compound	space group	case	theory	remark	result
ordered AgTa0.5Nb0.5O3	R32, rhombohedral	2/2 superlattice	r²SCAN	-	density ρ 8.011 g cm⁻³; average nearest-neighbor distance 2.080 angstrom; length of lattice vector a 5.522 angstrom; unit-cell parameter c 27.58 angstrom; mean interatomic distance between tantalum and its 6 nearest neighbouring atoms 1.993 angstrom; mean interatomic distance between niobium and its 6 nearest neighbouring atoms 1.993 angstrom
ordered TaNbCTe0.5S0.5	Pmm2, orthorhombic	1/1 superlattice	r²SCAN	-	formation energy from the elements -0.40 eV atom⁻¹
Hf2CN	R-3m, rhombohedral	-	WC	-	calculated E_gap 0.00 eV
ZrSnSe4	C2/m, monoclinic	-	r²SCAN+rVV10	doubtful: it includes the strain energy of another functional's geometry	formation energy from the elements -0.95 eV atom⁻¹
ordered In0.5Ga0.5S	-	free-standing 2D crystal, parallel bilayer, S-on-S stacking	PBEsol+D3(BJ)	doubtful	VBM depth below vacuum 6.33 eV
InGaSSe	-	sheet, two layers, parallel, S over Se	PBE+D3(BJ)	-	binding energy per unit area between the two layers 0.188 J m⁻²
CuAgIn5Sn	P4mm, tetragonal	2/2 superlattice	PET-MAD-S 1.6 (machine-learned potential)	-	volume 22.5 A^3/atom
ordered Cd0.25Hg0.25Zn0.5S0.5Se0.5	P3m1, trigonal	2/2 superlattice	LDA	-	directionally averaged hole effective mass (harmonic mean) 0.191 m_e
Fe2MnCoB4	Pm, monoclinic	1/1 superlattice	PBE	-	volume 8.0 A^3/atom
Ag2CuSn	Pm, monoclinic	-	PET-OMat-S (machine-learned potential)	-	volume 17.9 A^3/atom
SbTe4	P4/mcc	-	PET-OMat-S (machine-learned potential)	-	formation energy from the elements 0.05 eV atom⁻¹
ThSiTe	I4/mmm, tetragonal	-	SevenNet-0 (machine-learned potential)	-	formation energy from the elements -0.92 eV atom⁻¹
ZrWN2	P-6m2	-	PW91	-	volume 12.9 A^3/atom
ordered Cd0.5Mg0.5S0.5Se0.5	P3m1, trigonal	-	PBEsol	-	formation energy from the elements -0.93 eV atom⁻¹
indium(III) telluride	-	free-standing 2D crystal, 180°-twisted bilayer, Te-on-Te stacking	PBE+D3(BJ)	-	WF 5.32 eV
MgNb3	Pm-3n, cubic	-	PBEsol	doubtful: the average over energy may be far from the value at the Fermi level itself, and can even change the other way	near-Fermi-level density of states (DOS, window half-width ≈ 0.4 eV) 1.375 states/eV per atom
tungsten disulfide	-	free-standing 2D crystal	LDA	-	VBM depth below vacuum 5.93 eV
ordered Sr0.5Ca0.5FeO2	P4/mmm, tetragonal	1/1 superlattice	revPBE	-	calculated E_gap 0.00 eV
ordered MgS0.5Te0.5	R3m, rhombohedral	-	PBEsol	-	volume 27.5 A^3/atom
Ag2MnCoO4	P-6m2, hexagonal	2/2 superlattice	PBEsol	-	net spin moment 0.28 μ_B/atom
Co2NiPtGe2Si2	P4mm	2 + 2 superlattice	optB88-vdW	-	largest local magnetic moment (spin contribution) 0.276 μB
Hf2NbWO8	P1, triclinic	1/1 superlattice	PBE	-	formation energy from the elements -2.76 eV atom⁻¹
LiLaCdSbAs	Pmmm, orthorhombic	2/2 superlattice	PBEsol	-	near-Fermi-level density of states (DOS, window half-width ≈ 0.4 eV) 0.354 states/eV per atom
2H-copper aluminum oxide	-	-	PW91	-	calculated E_gap 2.01 eV